DFT results

crystal; symmetry; method; result
TaCrPt6; P4/mmm; DFT-r2SCAN; "states at the Fermi level per eV per atom of its element (Ta 5d) 0.24; states at the Fermi level per eV per atom of its element (Cr 3d) 1.09; states at the Fermi level per eV per atom of its element (Pt 5d) 0.54"
LaScCu2Si2; P-3m1; DFT-r2SCAN; "states at the Fermi level per eV per atom of its element (La 5d) 0.66; states at the Fermi level per eV per atom of its element (La 4f) 0.040; states at the Fermi level per eV per atom of its element (Sc 3d) 0.56; states at the Fermi level per eV per atom of its element (Cu 3d) 0.11; states at the Fermi level per eV per atom of its element (Si 3p) 0.18"